Q: What does PBEsol on r²SCAN+rVV10 geometries give for a free-standing (111) film of 5 cation layers cut from cubic (Fm-3m) ZrO2 (at -1.5% biaxial strain, bare, held to its symmetry) (remark: not checked against measurements; keeps its phase only while its symmetry is held)?
A: The surface energy (mean of both faces, relative to the equally strained crystal) is 0.89 J/m2, the energy relative to the bulk monoclinic (P21/c) phase without strain is 393.1 meV per cation and the magnitude of the difference between its faces' vacuum levels is 0.00 eV.

Q: What does PBEsol + Boltzmann transport give for hcp Zn (P63/mmc)?
A: The phonon-limited resistivity at 373 K (along a) is 6.64 μΩ cm, the phonon-limited resistivity at 373 K (along c) is 7.46 μΩ cm and the phonon-limited resistivity at 373 K (averaged over directions) is 6.89 μΩ cm.

Task: estimate the LC-ωPBE-D3(BJ)/SMD//B3LYP-D4 result for H<sub>2</sub>SO<sub>4</sub>-promoted Si–O hydrolysis in water of Si(OSiH<sub>3</sub>)<sub>2</sub>(CH<sub>3</sub>)-OSiH<sub>3</sub> (a cluster model of low-k organosilicate glass) (3 additional explicit water molecules, 1 M preassociated etchant, associative pathway) (remark: this method missed its lab check).
Answer: Gibbs energy of the reactant complex relative to the separated reactants (25 °C) 25.9 kJ/mol, Gibbs energy of the intermediate relative to the separated reactants (adduct, 25 °C) 80.8 kJ/mol, Gibbs energy of the second transition state relative to the separated reactants (Si-O breaks and H transfer, 25 °C) 82.8 kJ/mol and Gibbs energy of the product complex relative to the separated reactants (25 °C) 38.6 kJ/mol

Q: What does r²SCAN+rVV10//rev-vdW-DF2 give for Al–Cl bond cleavage in adsorbed AlCl on Rh(111), leaving Al* and Cl* (remark: this method puts whole depositions too far uphill; the slab's lower magnetic state isn't used)?
A: The reaction energy (each species adsorbed separately) is 0.48 eV.